According to GGA-PBE, a (11$\bar{2}$0) slab of delta-WN (thickness t = 5.7 Å) has a surface energy γ of 1.67 J/m^2.
At the GGA-PBEsol level, a (010) slab of Cu$_{3}$In$_{2}$ScO$_{6}$ (C2/m) (thickness t = 14.8 Å) shows a surface energy γ of 0.96 J/m^2.
According to GGA-PBEsol, a (100) slab of FeB-type PtY (thickness t = 10.4 Å) has a surface energy γ of 1.48 J/m^2.
At the PET-OMat-S (machine-learned potential) level, the (001) surface of high-temperature clinoenstatite (MgSiO3) (C2/c) (5.0 Å film) shows a surface energy γ of 1.03 J/m^2.
At the GGA-PBE level, a (0001) slab of hexagonal close-packed Zn (thickness t = 12.3 Å) shows a surface energy γ of 0.33 J/m^2. Experimentally, it has a surface energy of 0.575 J/m² (hcp, single crystal, (0001) face, cleavage).
At the GGA-PBEsol level, the (010) surface of TaAl (Cmmm) (10.5 Å film) (remark: doubtful: it includes the strain energy of another functional's geometry) shows a surface energy γ of 2.23 J/m^2.
At the PET-OMat-S+D3(BJ) (machine-learned potential) level, the (001) surface of ZrHfO4 (P2/c) (5.3 Å film) shows a surface energy γ of 1.40 J/m^2.
At the vdW-DF-C09 level, a (11$\bar{2}$0) slab of SnNaN (P6$_{3}$mc) (thickness t = 8.3 Å) (remark: doubtful: it includes the strain energy of another functional's geometry) shows a surface energy γ of 1.08 J/m^2.